DFT results

- amorphous In-Ga-O with In:Ga = 3:1, Ga atom (bonded to 4 O; 3.99 Å from the defect) at an O vacancy holding one H (charge +1; as H on metal; the missing O was bonded to 3 In and 1 Ga; nearest metals Ga at 1.7 Å, In at 2.2 Å, In at 2.5 Å, Ga at 3.3 Å and In at 3.4 Å): LAK on r²SCAN geometries (remark: such values missed their lab check; a learned potential made the glass) ⁷¹Ga quadrupolar coupling constant C_Q 26.1 MHz